We ran OFR2 on a neutral Ag vacancy (site 3 of 4) in Ag2Al [Cm] (36-atom cell) and found that its electronic DOS in a window of about ±0.4 eV centered on the Fermi energy is 0.288 states/eV per atom.
We ran r²SCAN-L on neutral In on the Sc site (site 1 of 4) in Sc₄InAl₂N₇ (scandium indium aluminum nitride) [Cm] (periodic cell with 42 atoms) and found that its calculated largest energy gap near the Fermi level is 1.370 eV and its calculated energy gap between occupied and unoccupied states is 1.370 eV.